compound; space group; system; functional; remark; result; experimental value
zinc-blende GaP; F-43m, No. 216; -; DFT (LDA); -; bulk modulus B0 90 GPa; bulk modulus = 89.3 GPa
rhombohedral GaInO3; R-3, No. 148; (0001) surface, film thickness 4.7 Å; DFT-PBE; doubtful: it includes the strain energy of another functional's geometry; surface formation energy 1.13 J/m2; -
Sn2WMoS8; Pmm2; Ga substituting for Sn (site 1 of 2), 1 in 4; r2SCAN+SOC; -; density of states N(E) averaged over approximately EF ± 0.4 eV 0.337 states/eV per atom; -
tetragonal PtNiCu6; P4/mmm, No. 123; -; DFT-PBEsol; -; "lattice parameter a 3.620 Å; c lattice constant 7.153 Å"; -
trigonal SrGa2H2; P-3m1, No. 164; -; DFT-PBEsol; -; density of states N(E) averaged over approximately EF ± 0.4 eV 0.052 states/eV per atom; -
Zr3HfO8; Pmm2; neutral O vacancy (site 5 of 6), 24-atom cell; DFT-r2SCAN; -; greatest distance moved by any host atom 0.093 Å; -
ZnGeCl6; -; neutral Ge-on-Zn antisite in a sheet, 32-atom cell, from the pure elements; DFT-PBE; -; formation energy 1.12 eV; -
α-LiAlO2; R-3m, No. 166; (11-20) surface, film thickness 9.8 Å; rigid-ion Morse (force field); -; surface formation energy 2.65 J/m2; -
monoclinic HfTi3O8; Cm, No. 8; N(O) defect (site 1 of 8), substitution level 1/24; DFT-PBEsol; -; substitutional energy 5.48 eV; -
monoclinic CuSn4AuBi4; C2, No. 5; -; DFT-PBE; -; density of states N(E) averaged over approximately EF ± 0.2 eV 0.518 states/eV per atom; -
Mo2SSe2Te; P3m1; neutral Mo-on-S antisite, 24-atom cell, from the pure elements; DFT (LDA); doubtful: it includes the strain energy of another functional's geometry; formation energy 5.66 eV; -
monoclinic Hf2Ta3Nb3C8; Cm, No. 8; O(C) defect (site 1 of 8), 6.25% O doping; rev-vdW-DF2; -; density of states N(E) averaged over approximately EF ± 0.4 eV 0.288 states/eV per atom; -
monoclinic SnSi5C6; Pm, No. 6; -; DFT-PBEsol; -; bulk modulus B0 203 GPa; -
rhombohedral PdPtSTe; R3m, No. 160; nanosheet, 1 monolayer; r2SCAN+D3(BJ); -; "average nearest-neighbor distance ⟨dNN⟩ 2.460 Å; thickness d from the bottommost to the topmost atom 3.786 Å; lattice parameter a 3.786 Å"; -
In5AlAs6; Cm; -; DFT-PBE; -; bulk modulus B0 51 GPa; -
trigonal La3YO6; P3m1, No. 156; neutral V(La) defect (site 1 of 3), 40-atom host supercell; DFT-PBEsol; -; "avg. 1NN radial relaxation around the defect (+ outward, − inward) 0.365 Å; greatest distance moved by any host atom 1.200 Å"; -